Calculated properties

crystal, functional, remark, result
the gas-phase dissociative ionization e⁻ + As(OH)2 → As(OH) + OH⁺ + 2 e⁻, r²SCAN-D4//ωB97X-D3(BJ), not checked against measurements, thermochemical threshold energy at 0 K 16.48 eV
gas-phase dissociation InHMeCl → InHCl + CH3, ωB97M-V//ωB97X-D3(BJ), not checked against measurements, bond dissociation energy at 0 K 2.73 eV